Calculated properties

NaRbTe (Pnma, #62)
functional: DD-r²SCANH with spin-orbit coupling
theoretical band gap: 3.84 eV

B2C6La (P6/mmm, #191)
functional: r²SCAN
density: 3.54 g/cm³
cohesive energy: 7.14 eV/atom
states at Fermi level: 0.20 per eV per atom

MnN2V (P4/mmm, #123)
functional: r²SCAN
energy of formation: -0.90 eV/atom

Au2Ti (I4/mmm, #139)
functional: r²SCAN
theoretical band gap: 0.00 eV

defect chalcopyrite CdGa2Te4 (I-4)
functional: the Wannier-Mott model (on r²SCAN's masses and permittivity)
radius of the exciton by the Wannier-Mott model: 45.3 Å
binding energy of the exciton by the Wannier-Mott model: 0.019 eV

HgPbSe2 (P3m1, #156)
functional: HSE
theoretical least direct gap: 1.14 eV

In2Pb2Te3 (R-3m, #166)
functional: r²SCAN+rVV10
energy of formation: -0.39 eV/atom

Li4O5U (I4/m, #87)
functional: r²SCAN+U
volume: 9.9 Å³/atom

CdO6SnTe (P312, #149)
functional: HSE
net moment: 0.00 μB/atom

LiAgCl2 (Pmn21)
functional: r²SCAN
net moment: 0.00 μB/atom

Chevrel phase InMo6S8
functional: r²SCAN, for the best-conducting or the mean polarisation
remark: above a zero of ε1 at 0.38 eV that is too damped to count
energy of the lowest plasmon for the best-conducting or the mean polarisation: 21.97 eV

Ag2PrZn (Fm-3m, #225)
functional: r²SCAN
volume: 21.3 Å³/atom

FI2Rb (P4/mmm, #123)
functional: r²SCAN+rVV10
density: 4.35 g/cm³
energy above competing phases: 55 meV/atom
cohesive energy: 2.58 eV/atom

KBaCu2P2 (P-3m1)
functional: r²SCAN+rVV10
share of sunlight that a flat surface absorbs: 60 %
plasmonic quality −ε1/ε2 at 633 nm: 0.00
reflectance at 633 nm: 38 %

In3SbTe3 (R3m, #160), temperature: 300, bands: hse06, carriers: holes, doping: 19
functional: strained cells' stresses (r²SCAN+rVV10)
longitudinal modulus, as AMSET was given it: 54 GPa

GeSe (Pmmn, #59)
functional: optB86b-vdW
net moment: 0.00 μB/atom